crystal  space group  method  remark  result
cubic Ba2ZrPdO6  Fm-3m, #225  r2SCAN  doubtful  hole mass (harmonic mean over directions) 2.585 m_e
LaAlSeS  Pm  HISS  doubtful  hole mass (harmonic mean over directions) 0.684 m_e
monoclinic ordered Mg0.25Zn0.75Se  Pm, #6  r2SCAN  -  hole mass (harmonic mean over directions) 0.402 m_e
trigonal ordered Cd0.875Zn0.125Se  P3m1, #156  SG4  -  hole mass (harmonic mean over directions) 0.191 m_e
orthorhombic PbZn2Te3  Imm2, #44  LDA  -  hole mass (harmonic mean over directions) 0.336 m_e
hexagonal NaBeN  P63/mmc, #194  r2SCAN  doubtful  hole mass (harmonic mean over directions) 0.670 m_e
rhombohedral BeCd3SeTe3  R3m, #160  r2SCAN  -  hole mass (harmonic mean over directions) 0.259 m_e
cubic BaCaAuAs  F-43m, #216  WC  -  hole mass (harmonic mean over directions) 0.240 m_e; shear modulus (Hill average) 18.88 GPa; Young's modulus (Hill average) 50.09 GPa; elastic constant C11 94.96 GPa; elastic constant C12 24.73 GPa
monoclinic RbTlIn2Cl4  P2/m, #10  PBEsol  doubtful  hole mass (harmonic mean over directions) 0.381 m_e
triclinic Ti3GeN4O2  P1, #1  r²SCAN+D3(BJ)  doubtful  hole mass (harmonic mean over directions) 2.017 m_e
orthorhombic BeCd4Se3Te2  Imm2, #44  PBEsol  -  hole mass (harmonic mean over directions) 0.167 m_e; shear modulus (Hill average) 17.40 GPa; Young's modulus (Hill average) 46.85 GPa; Poisson's ratio (Hill average) 0.346; longitudinal speed of sound in a polycrystal 3.617 km/s
trigonal Ca2ZnO3  P-3m1, #164  r²SCAN+D4  -  hole mass (harmonic mean over directions) 0.922 m_e
KIrS2  P-3m1  mBEEF  -  hole mass (harmonic mean over directions) 0.972 m_e
Na2AcLuS4  P2/m  r2SCAN  -  hole mass (harmonic mean over directions) 0.713 m_e
BaCu2HfS4  I222  BLYP  -  hole mass (harmonic mean over directions) 0.653 m_e
rhombohedral KCa2InCl6  R3, #146  r2SCAN  doubtful  hole mass (harmonic mean over directions) 2.965 m_e